DFT results

Task: estimate the GGA-PBE result for LuSc2N3 (space group Immm).
Answer: a-axis lattice constant 3.254 Å, unit-cell parameter b 4.614 Å, unit-cell edge length c 9.766 Å, density 6.950 g/cc, ⟨dNN⟩ 2.273 Å and shortest interatomic distance d_min 2.256 Å

Q: What does PBEsol+D3 give for Bi substituting for Te in TlGaSeTe (space group R3m) (1 in 7)?
A: The calculated energy gap between occupied and unoccupied states is 0.000 eV.

Q: What does GGA-PBEsol give for neutral interstitial H in MgGa3 (space group P63/mmc) (24-atom supercell, Mg-rich conditions) (remark: doubtful)?
A: The defect formation energy is 0.61 eV.

Task: estimate the GGA-PBEsol result for Sn3GeTe2Se2 (space group Cm).
Answer: average volume per atom 27.9 Å^3/atom